hydroxylated monoclinic ZrO2(-111) surface (4.5 bridging OH/nm²), Ga atom (bonded to 3 C, and to O of the surface) of intact adsorbed GaMe3, adsorption density 0.75 nm⁻²; r2SCAN ΔSCF on r2SCAN+rVV10 geometries (remark: its lab check passed, but had no case like this; its calibration, in a metal, may not carry over; a bond of the surface opens); binding energy Eb of the gallium 2p3/2 level with respect to the vacuum level of the surface without adsorbates (calibrated to one measured line) 1120.69 eV
HfO2(-111) (monoclinic, hydroxylated, 2.3 terminal OH nm⁻² + 2.3 bridging OH nm⁻²), Ga atom (in C4H10Ga; bonded to 2 C, and to 2 O of the surface) of the adsorbed product of the step O-H* + GaEt3 → O-GaEt2* + C2H6, adsorption density 0.76 nm⁻²; r2SCAN ΔSCF on r2SCAN+rVV10 geometries (remark: its lab check passed, but had no case like this; its calibration, in a metal, may not carry over; the product may have lower forms); binding energy Eb of the gallium 2p3/2 level with respect to the vacuum level of the surface without adsorbates (calibrated to one measured line) 1121.77 eV
a-InGaZnO4 (6.9 OH/nm²), surface Ga atom (bonded to 4 O, and to N of the adsorbate; 1.1 Å below the adsorbate-free surface's top heavy atom) beside the adsorbed product of the step O-Ga(NMe2)2* + H2O → O-Ga(NMe2)(OH)* + HNMe2 (earlier: Ga(NMe2)3 monomer binds at O-H and loses NMe2 as HNMe2), adsorption density 0.86 nm⁻²; r2SCAN ΔSCF on r2SCAN+rVV10 geometries (remark: its lab check passed, but had no case like this; one small patch, and a learned potential made the glass; the surface is metastable, as it has a lower form; its calibration, in a metal, may not carry over; the product may have lower forms); binding energy Eb of the gallium 2p3/2 level with respect to the vacuum level of the surface without adsorbates (calibrated to one measured line) 1122.00 eV
bare (010) β-Ga2O3, surface Ga atom (bonded to 3 O, and to O of the adsorbate; 0.2 Å below the adsorbate-free surface's top heavy atom; one of 2 alike) beside intact adsorbed Mo(CO)6, adsorption density 0.73 nm⁻²; r2SCAN ΔSCF on r2SCAN+rVV10 geometries (remark: its lab check passed, but had no case like this; the surface is metastable, as it has a lower form; its calibration, in a metal, may not carry over); binding energy Eb of the gallium 2p3/2 level with respect to the vacuum level of the surface without adsorbates (calibrated to one measured line) 1123.08 eV